Fe on the Ni site (site 3 of 3) in Ca2 Ir1 Ni4 Sb3 [#21] (1/12 substitution) was studied in DFT (PBEsol), where its average DOS within approximately ±0.4 eV of the Fermi level equals 0.803 states/eV per atom, its spin polarisation of the electronic states near the Fermi level equals 1.36 %, its net magnetic moment of the simulation cell (spin only) equals 2.028 Bohr magnetons and its maximum spin magnetic moment on a single atom equals 1.367 Bohr magnetons.
Bi substituting for Te (site 4 of 4) in HfSnS2Te2 [P3m1] (1 in 12) was studied in DFT-LDA (remark: doubtful: it includes the strain energy of another functional's geometry), where its substitution energy equals 1.45 eV.
Cu2 In2 S1 Se3 [#5] was studied in DFT (PBEsol), where its modulus of rigidity (Hill average) equals 23.68 GPa, its Hill Young's modulus EH equals 63.46 GPa, its largest normal-mode wavenumber at the simulation cell's Brillouin-zone center equals 294.5 cm^-1, its mixing energy relative to CuInSe₂ and CuInS₂ in the I4̄2d structure equals 1.473 meV per atom, its νH equals 0.340 and its longitudinal sound velocity vl (polycrystalline) equals 4.176 km/s.
Within HISS, the (001) surface of PaCl4 [I41/amd] (11.2 Å film) is found to have a calculated electronic band gap of 3.52 eV.
Within DFT (r2SCAN), Ga on the Ti site (site 2 of 2) in Ruddlesden–Popper Sr₄Ti₃O₁₀ (doped with 16.7% gallium) is found to have a length of lattice vector a of 3.903 Å, a unit-cell edge length c of 28.18 Å, an average distance from the impurity site to the 6 nearest atoms of 1.983 Å and a relative variation of the volume per atom of 0.060 %.
Within rVV10, a neutral Re interstitial in Re2 Se1 Te3 [#2] (36-atom supercell, referenced to the pure elements) is found to have a formation energy of 4.06 eV.
Within hybrid DFT (HSE06), H6 Ru1 Sr2 [#225] is found to have a formation energy per atom of -0.71 eV atom⁻¹.
Within DFT (PBEsol), Si on the Ga site (site 4 of 4) in As1 Ga8 P7 [#42] (1/24 substitution) is found to have a calculated largest gap near EF of 1.321 eV and a calculated gap between the highest occupied and lowest unoccupied levels of 0.000 eV.